* diamond cubic Si (Fd-3m), S on Si's site next to interstitial N: hybrid DFT (HSE06) net spin moment (charge +1) 0 μB, net spin moment (charge 0) 1 μB
* gallium mononitride (GaN), phosphorus-calcium pair (P_N–Ca_Ga): hybrid DFT (HSE06) (remark: Ca_Ga–P_N can rearrange into a lower defect) net spin moment (charge +1) 0 μB, net spin moment (charge 0) 1 μB, net spin moment (charge -1) 0 μB
* monoclinic hafnium(IV) oxide (P2_1/c, No. 14), calcium-carbon pair (Ca_Hf–C_O): hybrid DFT (HSE06) (remark: the host may rearrange around C_O–Ca_Hf(+1)) net spin moment (charge +1) 1 μB
* α-quartz silicon(IV) oxide (P3_221, No. 154), zirconium-carbon pair (Zr_Si–C_O): hybrid DFT (HSE06) (remark: C_O–Zr_Si(+2) may not be converged) net spin moment (charge +2) 0 μB
* ordered Hf0.5Zr0.5O2 (Pc, No. 7), tungsten on the hafnium site (W_Hf), chemically ordered alloy: hybrid DFT (HSE06) net spin moment (charge +2) 0 μB, net spin moment (charge +1) 1 μB, net spin moment (charge 0) 2 μB, net spin moment (charge -1) 3 μB
* monoclinic zirconium(IV) oxide, silicon-niobium pair (Si_Zr–Nb_Zr): hybrid DFT (HSE06) (remark: some electrons of Nb_Zr–Si_Zr(-2) may be the host's own) net spin moment (charge -2) 1 μB
* beta-Ga2O3 (C2/m), C on O's site next to N on O's site: hybrid DFT (HSE06) net spin moment (charge +3) 0 μB, net spin moment (charge +1) 0 μB, net spin moment (charge -1) 0 μB
* 4H-carborundum (P6_3mc, No. 186), fluorine on the carbon site (F_C): hybrid DFT (HSE06) net spin moment (charge +3) 0 μB, net spin moment (charge +1) 0 μB, net spin moment (charge 0) 1 μB, net spin moment (charge -1) 0 μB
* corundum (aluminum(III) oxide), germanium-fluorine pair (Ge_Al–F_O): hybrid DFT (HSE06) (remark: some electrons of F_O–Ge_Al(-4) may be the host's own) net spin moment (charge -4) 0 μB